Calculated properties

DFT-HSE06 gives the Y-O pair (Y_La–O_i) in hexagonal La2O3 (charge -1, spin 1/2, about Cs symmetry, nucleus: La with 7 O at 2.35 to 2.73 Å, 3.93 Å from the atom with the most spin) (remark: this charge is never the stable one; the isotropic part lacks core polarization) an isotropic ¹³⁹La hyperfine coupling a of 23.1 MHz and an axial ¹³⁹La hyperfine coupling b (A∥ = a + 2b) of 10.5 MHz.